DFT results

TlSe-type In₀.₅Ga₀.₅Te (I4/mcm, no. 140), Pd atom occupying an In lattice site, Pd doping level: 12.5% | DFT-HSE06 | calculated maximum gap around the Fermi energy 0.299 eV | calculated ε(lowest unoccupied) − ε(highest occupied) 0.000 eV